{"formula": "ordered CaGe0.5Si0.5", "sg": "Amm2", "xc": "DFT (r2SCAN)", "volume per atom [Å3/atom]": 24.1}
{"formula": "Sm4Al2O9", "sg": "P21/c", "xc": "DFT (r2SCAN)", "volume per atom [Å3/atom]": 14.5}
{"formula": "ReOs2GaGe4", "sg": "P-4n2", "xc": "DFT (r2SCAN)", "volume per atom [Å3/atom]": 15.2}
{"formula": "L12 titanium trialuminide", "sg": "Pm-3m", "xc": "DFT (r2SCAN)", "volume per atom [Å3/atom]": 15.5}